Calculations on MgVI4 (C2/m) (spins 120° spiral) with HSE06+D3(BJ) yield a largest spin moment on one atom of 2.659 μB and an energy relative to the parallel start of 11.39 meV per V atom.
With PBEsol+D3(BJ), we obtain for hexagonal ordered Ga₀.₅Al₀.₅Se (P6̄m2, hexagonal) a calculated band gap of 0.78 eV.